Compound	Symmetry	Functional	Average volume per atom [Å3/atom]
MgZnO2	R-3m	MACE-MPA-0+D3(BJ) (machine-learned potential)	10